First-principles data

Task: estimate the DFT-r2SCAN result for V2O2N in C2/m.
Answer: formation energy per atom -1.99 eV/atom

Task: estimate the DFT-r2SCAN result for CaMg2TeO6 in #146.
Answer: calculated density 4.60 g/cc, energy relative to competing phases 66 meV per atom and crystal binding energy relative to isolated atoms 4.86 eV/atom

Q: What does DD-r²SCANH with spin-orbit coupling give for RbMg8Se8Br in #38?
A: The computed VBM–CBM gap is 4.57 eV.

Task: estimate the DFT-PBE result for RbCaCl3 in #62.
Answer: calculated density 2.48 g/cc, energy relative to competing phases -22 meV per atom and crystal binding energy relative to isolated atoms 3.70 eV/atom

Q: What does DFT-r2SCAN give for LiTlS2 in #33?
A: The energy liberated on incorporation of O2 is 4.79 eV per molecule and the gravimetric O2 uptake in the first step is 11.6 %.

Task: estimate the DFT-r2SCAN result for YPt4Be4 in P42/nmc.
Answer: calculated density 12.24 g/cc, energy relative to competing phases 74 meV per atom, crystal binding energy relative to isolated atoms 5.52 eV/atom and DOS at the Fermi level 0.38 per eV per atom

Q: What does DFT-PBE give for Li14Si5 in #160?
A: The atomic volume is 14.3 Å3/atom.

Q: What does GW (G₀W₀@HSE06) give for 1T-Lu2CCl2 in P-3m1 (start: HSE06)?
A: The computed VBM–CBM gap is 2.05 eV.